First-principles data

When the gas-phase CrO2Cl2 + AlI3 ligand-exchange product complex before dissociation into CrO2ClI and AlClI2 (spin-zero state) is calculated with ωB97X-D3(BJ), the separation of the aluminum and chlorine atoms between which the reaction forms a bond is 2.09 angstrom and the aluminum-chlorine bond order from Mayer analysis for the bond that the reaction forms is 1.21.
When the vapor-phase conversion of AlH(CH3)2 and SnCl4 into AlH(CH3)Cl and Sn(CH3)Cl3 by exchange of ligands is calculated with ωB97X-D3(BJ), the newly formed Al–Cl bond distance in product 1 is 2.10 angstrom, the Mayer bond order of the new Al-Cl bond in the first product is 1.16, the q_Hirshfeld(Al) in product 1 is 0.55 e, the r(Sn–C) for the bond formed in the second product is 2.10 angstrom, the second-product Mayer bond order for the newly created Sn–C bond is 1.08 and the Hirshfeld charge of the tin atom in the second product is 0.56 e.
When the product complex of the gas-phase ligand exchange WO2Cl2 + AlH(CH3)2 → WH(O)2Cl + Al(CH3)2Cl (singlet) is calculated with ωB97X-D3(BJ), the separation of the aluminum and chlorine atoms between which the reaction forms a bond is 2.31 angstrom and the aluminum-chlorine bond order from Mayer analysis for the bond that the reaction forms is 0.60.
We ran ωB97X-D3(BJ) on the transition state of the gas-phase ligand exchange RhCl3 + Al(N(CH3)2)3 → Rh(N(CH3)2)Cl2 + Al(N(CH3)2)2Cl (singlet path, step 2 of 2) (remark: spin-contaminated) and found that its separation of the aluminum and chlorine atoms between which the reaction forms a bond is 2.18 angstrom and its aluminum-chlorine bond order from Mayer analysis for the bond that the reaction forms is 0.79.